Calculated properties

crystal	space group	system	functional	remark	solute-vacancy binding energy (positive if they attract) [eV]
RuAl	Pm-3m	Re migration by the vacancy mechanism, on Al's site, paired with a vacancy of Al	r²SCAN	not checked against measurements; the vacancy wasn't relaxed in its final electronic state; in the lowest pair an atom of Ru has filled the Al vacancy and left its own site empty	0.08
NbC	Fm-3m	Sn diffusion via vacancies, substituting for C, as a complex with a vacant C site	optB86b-vdW on r2SCAN geometries	not checked against measurements	-0.03
RhSi	Pnma	Mg diffusion via vacancies, substitutional on the Si site, paired with a Si vacancy, b < a < c setting	PBEsol on r2SCAN geometries	not checked against measurements	0.22
ScAl	Pm-3m	K migration by the vacancy mechanism, on Sc's site, paired with a vacancy of Sc	optB86b-vdW on r2SCAN geometries	not checked against measurements; may not be converged with the cell's size	0.16